First-principles data

- HfZrRh2Pd2Ag2 (Pmmm), 2 + 2 superlattice: r²SCAN average distance between Hf and its 12 nearest neighbours 2.840 angstrom
- MgHfZrIn (Pmma), 1 + 1 superlattice: r²SCAN average distance between Hf and its 12 nearest neighbours 3.119 angstrom